{"formula": "CaCu₂Sn₂", "sg": "Cmcm, no. 63", "xc": "r²SCAN", "volume [Å³/atom]": 21.4}